First-principles data

Task: estimate the r²SCAN+rVV10 result for CaPdBi2 (space group Cmcm).
Answer: mean Bader atomic volume of calcium 15.1 Å^3, mean Bader atomic volume of palladium 23.1 Å^3 and mean Bader atomic volume of bismuth 32.2 Å^3